## NbWSe$_{4}$ [P$\bar{6}$m2]
LDA results
remark: without LO-TO splitting
highest-frequency Γ mode without LO–TO splitting: 313 cm⁻¹